GGA-PBEsol run on monoclinic Ga4AlP4Sb (space group Cm, No. 8) finished: lowest q = 0 optical phonon frequency ν_opt (minus sign if imaginary) = 57.85 1/cm
MACE-MPA-0 (machine-learned potential) run on hexagonal CaCuBi (space group P6_3mc, No. 186) finished: lowest q = 0 optical phonon frequency ν_opt (minus sign if imaginary) = 58.44 1/cm
EAM (force field) run on tetragonal Co2CuAl4 (space group I4/mmm, No. 139) finished: lowest q = 0 optical phonon frequency ν_opt (minus sign if imaginary) = 85.37 1/cm
MACE-MPA-0 (machine-learned potential) run on rhombohedral Mn3Fe4 (space group R3m, No. 160) (remark: not the ground state) finished: lowest q = 0 optical phonon frequency ν_opt (minus sign if imaginary) = 46.59 1/cm
GGA-PBEsol run on tetragonal Pd2CuIn (space group I4/mmm, No. 139) finished: lowest q = 0 optical phonon frequency ν_opt (minus sign if imaginary) = 124.0 1/cm
GGA-PBEsol run on tetragonal In4AlPAs4 (space group I-4m2, No. 119) finished: lowest q = 0 optical phonon frequency ν_opt (minus sign if imaginary) = 44.14 1/cm
PET-OMat-S (machine-learned potential) run on monoclinic Fe2Co2Al7 (space group C2/m, No. 12) finished: lowest q = 0 optical phonon frequency ν_opt (minus sign if imaginary) = 134.1 1/cm
r²SCAN run on rhombohedral PdNi3 (space group R-3m, No. 166) finished: lowest q = 0 optical phonon frequency ν_opt (minus sign if imaginary) = 79.10 1/cm